Calculations on the (101̄1) rhombohedral Mn₇Zr₆ surface (space group R3̄m, no. 166) (8.4 Å film) with HISS (remark: doubtful: the cells may be in different spin or electronic states, so their differences needn't come from the stated change) yield a work function of 3.5 eV.
Calculations on tetragonal Co₄ZrGe₆ (space group I4̄2m, no. 121) with N12 yield a density of states within about 0.4 eV of the Fermi level of 0.564 states/eV per atom.
With PET-OMat-S (machine-learned potential), we obtain for Au4ZnGe (space group Fddd) (remark: doubtful: it relaxed to a cell whose proportions differ from the given one's by over 8%) a formation energy of 0.0 eV per atom.
Calculations on the In_Ge defect in L12 Ni₃Ge (space group Pm3̄m, no. 221) (1 in 8) with HSE06 yield a substitution energy of 1.2 eV.
With PET-OMat-S (machine-learned potential), we obtain for monoclinic Au₃AgPd₄V₄ (space group C2, no. 5) a formation energy of -0.1 eV per atom.
Calculations on tetragonal GaCo₃ (space group I4/mmm, no. 139) with PBEsol yield a density of states within about 0.2 eV of the Fermi level of 1.481 states/eV per atom, a mean Fermi velocity of 1.996 10⁵ m/s, a spin polarisation near the Fermi level of -74.18 % and a largest spin moment on one atom of 1.530 μB.
With r2SCAN, we obtain for the (010) monoclinic CrSrBaO₄ surface (space group P2₁/m, no. 11) (14.4 Å film) an ionization energy of 3.5 eV.
With HSE06, we obtain for the Te_S defect (next to 1 Cd and 3 Hg) in tetragonal ordered Mg₀.₁₂₅Cd₀.₁₂₅Hg₀.₇₅S (space group P4̄2m, no. 111) (1 in 16) (remark: doubtful: it includes the strain energy of another functional's geometry) a substitution energy of 0.3 eV.